DFT results

SrCu6O8 (space group Fm-3m) | r²SCAN (remark: the magnetic order is undecided) | largest atomic moment: 0.37 μB | magnetisation: 0.04 T | size of the spin polarisation at Fermi level: 4 %
lithium cobalt oxide (space group Pna2₁) | r2SCAN+U fit to orders | magnon bandwidth by the fit to orders: 73 meV | Curie-Weiss temperature by the fit to orders: -650 K | magnon speed by the fit to orders: 24.7 km/s | mean-field Néel temperature by the fit to orders: 570 K
RuFeNiMgO₆ (space group R3) | r2SCAN, by a search for non-collinear orders | net moment with spins free to turn: 1.87 μB per formula unit
VRuAs (space group F-43m) | r²SCAN | density: 7.93 g/cm³ | energy above competing phases: -1 meV/atom | cohesive energy: 5.08 eV/atom
Sn₄Pa₂O₉ (space group I4/m) | r²SCAN | net moment: 0.00 μB/atom
Co₃NiS₄ (space group P-3m1) | r2SCAN+rVV10 | volume: 14.0 Å³/atom
OsInO₄ (space group P2₁2₁2) | HSE | calculated least direct gap: 1.55 eV
Sc₄SiS₈ (space group F-43m) | r²SCAN | volume: 21.5 Å³/atom